crystal & case & method & remark & ⁶⁹Ga principal hyperfine coupling constant (smallest in magnitude) [MHz] & middle principal value of A(⁶⁹Ga) by magnitude [MHz] & principal value of A(⁶⁹Ga) with the greatest magnitude [MHz] \\
\hline
alpha-gallium nitride & zinc-on-gallium substitution neighboring a vacant gallium site, charge -1, spin 3/2, about C1 symmetry, nucleus: Ga with 4 N at 1.90 to 1.97 Å, 1.9 Å from the atom with the most spin & HSE06 & the isotropic part lacks core polarization & -34.9 & -36.2 & -36.7 \\